Formula; Case; Theory; Remark; Result
amorphous HfO2 with 6.7 OH/nm²; SiH3Cl adsorbed, in-plane cell area 1.19 nm²; transition-state theory on rev-vdW-DF2//r²SCAN+rVV10; "not checked against measurements; one patch of a glass that a learned potential made"; log10 of the molecular desorption rate constant in s⁻¹ at 150 °C 12.1
β-Si3N4(0001) with 6.0 Si-H and 6.0 NH per nm²; reaction N-H* + HfCp(NMe2)3 → N-Hf(C5H5)(NMe2)2* + HNMe2 (HfCp(NMe2)3 = (cyclopentadienyl)tris(dimethylamido)hafnium), 1.50 nm² cell, gas at 10 Pa; transition-state theory on optB88-vdW//r²SCAN+rVV10; r2SCAN+rVV10 missed its lab check on sticking probabilities; "base-10 logarithm of the per-site net rate in s⁻¹ at 150 °C, assuming no competing reactions -15.0; base-10 logarithm of the per-site net rate in s⁻¹ at 250 °C, assuming no competing reactions -13.2; base-10 logarithm of the per-site net rate in s⁻¹ at 350 °C, assuming no competing reactions -11.9; base-10 logarithm of the per-site net rate in s⁻¹ at 450 °C, assuming no competing reactions -11.0"